| Compound | Space group | Functional | Magnetization M [μB/atom] |
|---|---|---|---|
| Sb₂RuCoO₆ | P4mm, tetragonal | rev-vdW-DF2 | 0.33 |
| HfCoVSi2 | I-4m2 | DFT (LDA) | 0.31 |